Q: What does r2SCAN meta-GGA give for Zn7In2As2Se7 (No. 22)?
A: The shallow-donor binding energy in the hydrogenic effective-mass approximation is 11.9 meV, the orbit radius of a donor electron in the hydrogenic model is 55.6 Å and the static dielectric constant for point-charge screening is 10.8.

Q: What does r2SCAN meta-GGA give for Cd3BeO4 (No. 62)?
A: The shallow-donor binding energy in the hydrogenic effective-mass approximation is 28.9 meV, the orbit radius of a donor electron in the hydrogenic model is 23.1 Å and the static dielectric constant for point-charge screening is 10.7.